Simulation summary

With PET-MAD-S 1.6 (machine-learned potential), we obtain for K2CuBiBr6 (space group No. 225) a frequency of the lowest Γ-point optical mode (negative values denote imaginary frequencies) of -41.09 cm⁻¹.
With PET-OMat-S+D3(BJ) (machine-learned potential), we obtain for Se3As2S11 (space group P-1) a frequency of the lowest Γ-point optical mode (negative values denote imaginary frequencies) of 29.43 cm⁻¹.
With CHGNet 0.3.0 (machine-learned potential), we obtain for a sheet of WSeTe (-1% biaxial strain in its plane) a frequency of the lowest Γ-point optical mode (negative values denote imaginary frequencies) of 89.63 cm⁻¹.
Calculations on CoPtNi2 (space group Pmmm) with EAM (force field) yield a frequency of the lowest Γ-point optical mode (negative values denote imaginary frequencies) of 89.57 cm⁻¹.
With MACE-MPA-0 (machine-learned potential), we obtain for B4PN3 (space group P-43m) a frequency of the lowest Γ-point optical mode (negative values denote imaginary frequencies) of 367.2 cm⁻¹.
Calculations on ZrCo6Si6 (space group No. 191) with GFN1-xTB (tight binding) yield a frequency of the lowest Γ-point optical mode (negative values denote imaginary frequencies) of -62.04 cm⁻¹.
With DFT-PBEsol, we obtain for BaHF (space group No. 216) a frequency of the lowest Γ-point optical mode (negative values denote imaginary frequencies) of 184.4 cm⁻¹, an average high-frequency dielectric constant of 2.958, a static refractive index n(0) averaged over directions of 1.720 and a birefringence n_∥ − n_⊥ relative to the optic axis of 0.000.
Calculations on tetragonal CsO2 with DFT (LDA) yield a frequency of the lowest Γ-point optical mode (negative values denote imaginary frequencies) of 154.7 cm⁻¹.
Calculations on K5AgTe3 (space group No. 189) with SevenNet-l3i5 (machine-learned potential) yield a frequency of the lowest Γ-point optical mode (negative values denote imaginary frequencies) of 32.63 cm⁻¹.
Calculations on an isolated sheet of InS with DFT-PBE yield a frequency of the lowest Γ-point optical mode (negative values denote imaginary frequencies) of 43.66 cm⁻¹.
Calculations on FeSi-type OsSi (space group No. 198) with DFT-PBEsol yield a frequency of the lowest Γ-point optical mode (negative values denote imaginary frequencies) of 119.1 cm⁻¹.
With MACE-MPA-0 (machine-learned potential), we obtain for Ir2GeSi2 (space group No. 139) a frequency of the lowest Γ-point optical mode (negative values denote imaginary frequencies) of -121.0 cm⁻¹.